Calculated properties

* HfTaW6S12Se4 (space group Imm2): r²SCAN+D3(BJ) density of states within about 0.4 eV of the Fermi level 0.163 states/eV per atom
* MnCuPt6 (space group I4/mmm): r²SCAN net moment 0.00 μB per atom
* Ga2Al4P3Sb3 (space group P-4m2), P-4m2 order with 22% unlike pairs: AM05 energy of formation -0.23 eV per atom
* Ba3La6CoRu2 (space group P-31m): GGA-PBEsol density of states within about 0.4 eV of the Fermi level 0.987 states/eV per atom, shear modulus (Hill average) 10.12 GPa, Young's modulus (Hill average) 26.38 GPa, elastic constant C11 48.97 GPa, elastic constant C12 16.94 GPa, elastic constant C13 12.46 GPa